First-principles data

Cl2 I1 N1 Zn3 in Pm, #6 / GGA-PBEsol (remark: without LO-TO splitting) / highest phonon wavenumber at q = 0 (without LO–TO splitting): 592 1/cm
Ag1 Cu1 in I41/amd, #141 / r²SCAN / formation energy per atom: 0.13 eV/atom
Mg3 S4 Te2 Zn3 in P3m1, #156 / MACE-MPA-0 (machine-learned potential) / formation energy per atom: -0.84 eV/atom
MoPd2 in I4/mmm / optB88-vdW (remark: doubtful: it includes the strain energy of another functional's geometry) / formation energy per atom: 0.07 eV/atom
Mo1 N4 Ti2 V1 in P3m1, #156 / GGA-PBEsol / isotropic aggregate V_S: 5.579 km/s / θ_D^el: 873.9 K
Ba3 Hf2 O9 Pb1 in P-3m1, #164 / SevenNet-l3i5 (machine-learned potential) (remark: without LO-TO splitting) / highest phonon wavenumber at q = 0 (without LO–TO splitting): 762 1/cm
Ag1 Cd2 Cu1 La2 P4 in Cm, #8 / r²SCAN / hole effective mass (harmonic mean over directions): 0.301 m_0
La2GaAl2Ge in P-6m2, +1% biaxial strain in the (0001) plane, other dimensions held / HSE (remark: without LO-TO splitting) / highest phonon wavenumber at q = 0 (without LO–TO splitting): 339 1/cm
S1 Sc3 Zn1 in Pm-3m, #221 / DFT-LDA (remark: without LO-TO splitting) / highest phonon wavenumber at q = 0 (without LO–TO splitting): 558 1/cm
BaSnF4 (barium tin tetrafluoride) in Amm2, #38 / PBEsol+D3 / bulk modulus: 49 GPa
Al3 Cd1 Ge2 La3 in P-62m, #189 / PET-MAD-S 1.6 (machine-learned potential) / average volume per atom: 23.9 Å3/atom
PtPd in P-6m2 / GGA-PBEsol / a-axis length: 2.720 Å / cell length c: 4.632 Å / ρ: 16.87 g/cc / average nearest-neighbor distance ⟨d_NN⟩: 2.720 Å
S2 Sc2 Se2 Sn1 in Cm, #8 / r²SCAN / electron band mass: 0.43 m_0
HgSO4 in Pmn21 / r2SCANh / computed E_g^dir: 3.338 eV
Be1 Cu1 Sb1 in R-3m, #166 / r²SCAN / average volume per atom: 17.4 Å3/atom
Co3 Fe2 Ge1 in P-3m1, #164 / MACE-MPA-0 (machine-learned potential) / bulk modulus: 210 GPa